Calculated properties

- Fm-3m SrO(100) on P41212 TeO2(100): r2SCAN+rVV10 with HSE06 band edges VBO (SrO relative to TeO2) 0.172 eV, CBO (SrO relative to TeO2) 0.821 eV
- trigonal SiO2(10-10)/α-Li2O(111) junction: r2SCAN+rVV10 with HSE06 band edges VBO (SiO2 relative to Li2O) -1.58 eV, CBO (SiO2 relative to Li2O) -0.378 eV
- cubic SrF2(111)/InSe(0001) (P6_3/mmc) junction, coincidence cell 2: r2SCAN+rVV10 with HSE06 band edges VBO (SrF2 relative to InSe) -3.76 eV, CBO (SrF2 relative to InSe) 4.19 eV
- cubic LiCl(100)/cubic pyrochlore Ca2Ta2O7(100) junction, coincidence cell 2: r2SCAN+rVV10 with HSE06 band edges VBO (LiCl relative to Ca2Ta2O7) -3.15 eV, CBO (LiCl relative to Ca2Ta2O7) 1.04 eV
- t-ZrO2(001)/cubic C(100) junction: r2SCAN+rVV10 with HSE06 band edges VBO (ZrO2 relative to C) -3.83 eV, CBO (ZrO2 relative to C) -3.44 eV
- cubic CdTe(110)/orthorhombic GeSe(100) junction: r2SCAN+rVV10 with HSE06 band edges VBO (CdTe relative to GeSe) -0.674 eV, CBO (CdTe relative to GeSe) -0.715 eV
- monoclinic ZrSe3(001)/monoclinic HfSe3(001) junction: r2SCAN+rVV10 with HSE06 band edges VBO (ZrSe3 relative to HfSe3) -0.0183 eV, CBO (ZrSe3 relative to HfSe3) 0.102 eV
- cubic CuCl(110)/eulytine-type Bi4Ge3O12(110) junction: r2SCAN+rVV10 with HSE06 band edges VBO (CuCl relative to Bi4Ge3O12) 1.57 eV, CBO (CuCl relative to Bi4Ge3O12) -0.650 eV
- rhombohedral Al2O3(0001)/orthorhombic RbO(011) junction: r2SCAN+rVV10 with HSE06 band edges VBO (Al2O3 relative to RbO) -2.39 eV, CBO (Al2O3 relative to RbO) 2.31 eV
- orthorhombic Zn2SnO4(001) [spinel (100)]/tetragonal AuI(001) junction: r2SCAN+rVV10 with HSE06 band edges VBO (Zn2SnO4 relative to AuI) -1.39 eV, CBO (Zn2SnO4 relative to AuI) -0.678 eV
- cubic YN(100)/bixbyite Lu2O3(100) junction: r2SCAN+rVV10 with HSE06 band edges VBO (YN relative to Lu2O3) 2.39 eV, CBO (YN relative to Lu2O3) -2.26 eV
- palmierite-type Sr3V2O8(01-15)/palmierite-type Ba3V2O8(01-15) junction, coincidence cell 2: r2SCAN+rVV10 with HSE06 band edges VBO (Sr3V2O8 relative to Ba3V2O8) 0.0828 eV, CBO (Sr3V2O8 relative to Ba3V2O8) -0.0265 eV
- 4H-CdBr2(0001) [4H polytype]/tetragonal AlInAs2(112) [zincblende (110)] junction: r2SCAN+rVV10 with HSE06 band edges VBO (CdBr2 relative to AlInAs2) -2.53 eV, CBO (CdBr2 relative to AlInAs2) -0.0440 eV
- orthorhombic perovskite KNbO3(100)/cubic BaSnO3(100) junction: r2SCAN+rVV10 with HSE06 band edges VBO (KNbO3 relative to BaSnO3) -1.05 eV, CBO (KNbO3 relative to BaSnO3) -0.343 eV
- β-Li3Sb(110)/zinc-blende BN(110) junction: r2SCAN+rVV10 with HSE06 band edges VBO (Li3Sb relative to BN) 2.95 eV, CBO (Li3Sb relative to BN) -1.81 eV
- trigonal MgI2(0001)/ilmenite-type CaSnO3(0001) junction: r2SCAN+rVV10 with HSE06 band edges VBO (MgI2 relative to CaSnO3) -1.04 eV, CBO (MgI2 relative to CaSnO3) -1.71 eV
- cubic KBr(100)/hexagonal WSe2(0001) junction: r2SCAN+rVV10 with HSE06 band edges VBO (KBr relative to WSe2) -1.63 eV, CBO (KBr relative to WSe2) 2.47 eV
- layered perovskite Ca3Ti2O7(110)/4H SiC(11-20) junction: r2SCAN+rVV10 with HSE06 band edges VBO (Ca3Ti2O7 relative to SiC) -2.92 eV, CBO (Ca3Ti2O7 relative to SiC) -2.03 eV
- tetragonal SnO2(100)/o-Zr3N4(101) junction: r2SCAN+rVV10 with HSE06 band edges VBO (SnO2 relative to Zr3N4) -2.29 eV, CBO (SnO2 relative to Zr3N4) -1.39 eV
- orthorhombic Bi2GeO5(100)/zinc-blende BN(110) junction: r2SCAN+rVV10 with HSE06 band edges VBO (Bi2GeO5 relative to BN) -1.40 eV, CBO (Bi2GeO5 relative to BN) -3.66 eV
- F-43m GaAs(110) on Cmcm BaPdS2(010): r2SCAN+rVV10 with HSE06 band edges VBO (GaAs relative to BaPdS2) 1.02 eV, CBO (GaAs relative to BaPdS2) 1.12 eV
- Fm-3m LiBr(100) on Fm-3m LaN(100): r2SCAN+rVV10 with HSE06 band edges VBO (LiBr relative to LaN) -1.64 eV, CBO (LiBr relative to LaN) 3.85 eV
- cubic NaCl(100)/cubic InSb(110) junction: r2SCAN+rVV10 with HSE06 band edges VBO (NaCl relative to InSb) -3.00 eV, CBO (NaCl relative to InSb) 3.59 eV
- orthorhombic YF3(101)/hexagonal CdSe(11-20) junction: r2SCAN+rVV10 with HSE06 band edges VBO (YF3 relative to CdSe) -5.11 eV, CBO (YF3 relative to CdSe) 3.74 eV